DFT results

crystal	space group	system	functional	remark	result
monoclinic Cd2Sn3O8	C2/m	-	HSE06	-	computed Eg^dir 2.884 eV
orthorhombic SrLaVO4	Fmm2	-	HSE06	doubtful: it includes the strain energy of another functional's geometry	heat of formation -3.12 eV/atom
orthorhombic AuAg4NiSn2	Amm2	-	SevenNet-0 (machine-learned potential)	without LO-TO splitting	highest phonon wavenumber at q = 0 (without LO–TO splitting) 156 cm^-1
HfSn3S6Se2	P3m1	-1.5% biaxial strain in the (10-10) plane	HSE03	-	computed bandgap energy 0.85 eV
tetragonal Ir8Ni	I4/mmm	at 10 GPa	r2SCAN	-	average DOS within approximately ±0.2 eV of the Fermi level 1.029 states/eV per atom
tetragonal Hf2VIn	P4/mmm	biaxially strained by -0.5% in the (001) plane	r2SCAN	-	lattice strain perpendicular to the (001) planes 0.653 %
cubic Co3Ga	Pm-3m	biaxially strained by -1% in the (001) plane	PBEsol+SOC	-	average DOS within approximately ±0.2 eV of the Fermi level 1.595 states/eV per atom; maximum atom-resolved spin moment 1.361 μB; magnitude of the largest atomic orbital magnetic moment 0.088 μB
rhombohedral SrLu2HfO6	R-3	-	MACE-MPA-0+D3(BJ) (machine-learned potential)	-	G_Hill 64.37 GPa; polycrystalline Young's modulus (Hill) 165.1 GPa; single-crystal elastic constant C11 247.8 GPa; single-crystal elastic constant C12 105.3 GPa; single-crystal elastic constant C13 62.09 GPa; single-crystal elastic constant C33 198.6 GPa
monoclinic TaTi2S2Se4	Cm	-	LDA	-	average DOS within approximately ±0.2 eV of the Fermi level 0.465 states/eV per atom
monoclinic C6H5N3OS	P2_1	-	HSE06+BSE	-	Eb^exc of the direct-exciton ground state 2.440 eV; lowest bright exciton energy 2.525 eV
monoclinic Ga2Al2N3P	Cm	-	PET-OMat-S (machine-learned potential)	-	lowest optical phonon frequency at Γ (imaginary shown as negative) 112.0 cm^-1
tetragonal Mn2Mo3Pt2Ni3	P4/mmm	biaxially strained by +2% in the (110) plane	PBEsol	-	cell length a 2.675 Å; unit cell dimension c 18.81 Å; theoretical density 11.91 g/cm3; nearest-neighbor distance averaged over all atoms 2.586 Å; minimum first-shell coordination distance d_min of Mo 2.605 Å; distance from Mo to its farthest first-shell neighbor 2.809 Å
hexagonal SrAg3Al2	P6/mmm	[0001] axis strained uniaxially by -1.5%	PBEsol	doubtful	energy relative to the unstrained structure 2.182 meV/atom
trigonal GaBP2	P3m1	biaxially strained by -1.6% in the (11-20) plane	r2SCAN	-	energy relative to the unstrained structure 7.546 meV/atom; mean in-plane stress σ∥ (positive = tensile) -4.897 GPa
rhombohedral YZnPTe	R-3m	-	r²SCAN+D3(BJ)	-	volume 25.0 Å³/atom
tetragonal Pt2Cu3	I4/mmm	-	PBEsol	without LO-TO splitting	highest phonon wavenumber at q = 0 (without LO–TO splitting) 248 cm^-1
Cr3Ge	Pm-3n	-0.5% uniaxial strain along [111]	MACE-MPA-0 (machine-learned potential)	-	energy relative to the unstrained structure 0.287 meV/atom; tension-positive uniaxial stress -1.529 GPa
tetragonal PbHgSe2	P4/mmm	-	r2SCAN	-	average DOS within approximately ±0.2 eV of the Fermi level 0.279 states/eV per atom
tetragonal Rh4CuAl5	P4/mmm	biaxially strained by +2.4% in the (001) plane	r2SCAN	-	energy relative to the unstrained structure 15.43 meV/atom; mean in-plane stress σ∥ (positive = tensile) 7.476 GPa
tetragonal Mg4Au3Sb	I4/mmm	-	HSE06	-	volume 19.2 Å³/atom
CuAgSiSSe2	P21	-	SG4	-	median photon energy hν for optical transitions 4.032 eV
orthorhombic MnBBiO	Pmc2_1	-	PBEsol+DMFT	-	largest local d moment surviving at long times in the paramagnet 4.592 μB; max. d-shell μ_inst 4.641 μB
tetragonal Nb5Se4	I4/m	applied [001]–[100] shear of +1.5%	HSE06	-	average DOS within approximately ±0.2 eV of the Fermi level 0.402 states/eV per atom
orthorhombic Rh2Ni7	Fmmm	-	r2SCAN	without LO-TO splitting	highest phonon wavenumber at q = 0 (without LO–TO splitting) 271 cm^-1